Computed values

r²SCAN predicts that a (0001) film of Mn3Co (about 8 Å thick, with Ir for the outermost Co) has a density of states within about 0.2 eV of the Fermi level of 0.965 states/eV per atom.
SG4 predicts that a (110)-oriented Ni2TaMg surface [P4/mmm, tetragonal] (thickness t = 4.3 Å) has a density of states within about 0.2 eV of the Fermi level of 0.772 states/eV per atom.